Computed values

## PbSbO2Br (Cmcm)
r2SCAN shifted to the HSE06 gap results
refractive index na at 589 nm: 2.45
refractive index along the b axis at 589 nm: 2.36
real part of the refractive index for E ∥ c at 589 nm: 2.50

## Li2CrO3 (C2/c)
r2SCAN+U shifted to the HSE06 gap results
refractive index at 589 nm for light polarized at 7° to a: 1.83
RI at 589 nm (close to the ab-plane normal): 2.05
refractive index along the b axis at 589 nm: 2.05